DFT results

[LDA] Pb2Pd, (100) film, ~14 Å thick (remark: doubtful): density of states N(E) averaged over approximately E_F ± 0.2 eV = 0.565 states/eV per atom
[GFN1-xTB (tight binding)] Ag4Cl2IBr [I-4]: bulk modulus = 39 GPa